Simulation summary

| formula | symmetry | system | theory | remark | peak relaxation-time-normalized power factor at 300 K [×10¹⁰ W/(m K² s)] | peak relaxation-time-normalized power factor at 600 K [×10¹⁰ W/(m K² s)] | peak relaxation-time-normalized power factor at 900 K [×10¹⁰ W/(m K² s)] |
|---|---|---|---|---|---|---|---|
| Cu<sub>2</sub>B<sub>2</sub>SeS<sub>3</sub> | C2 | hole transport | r2SCAN+SOC | - | 15 | 39 | 53 |
| Sr<sub>4</sub>ZnRe<sub>2</sub>O<sub>12</sub> | R-3m | hole transport | r2SCAN+SOC | - | 28 | 35 | 36 |
| LiNbWO<sub>6</sub> | P-42<sub>1</sub>m | conduction-band electrons | r2SCAN+SOC | - | 32 | 51 | 59 |
| CuPSe | Pnma | conduction-band electrons | r2SCAN+SOC | The undoped crystal's own electrons and holes change the coefficient by 10 μV/K or more up to 10²¹ per cm³ at 300 K, up to 10²¹ at 600 K and up to 10²¹ at 900 K, and the second set's often at heavier doping and lower temperature too. Those values hang on the overlap, and on giving electrons and holes the same relaxation time. r2SCAN can close a real gap | 3.5 | 12 | 16 |